Crystal	Symmetry	System	Theory	Lattice thermal conductivity [W/m-K]	k$_{L}$ (no isotope scattering) [W/m-K]	Phonon thermal conductivity κ$_{ph}$ in grains of size 100 nm [W/m-K]	Phonon thermal diffusivity [mm²/s]	C$_{V}$/V [MJ/(m³ K)]	Heat-capacity-weighted anharmonic linewidth (% of frequency)
MnGaAlO$_{4}$	#63	at 600 K	r2SCAN+U	6.8	6.8	5.3	2.0	3.35	3.2
NaPr(SeO$_{4}$)$_{2}$	#2	at 300 K	r²SCAN	1.2	1.2	1.1	0.57	2.17	5.4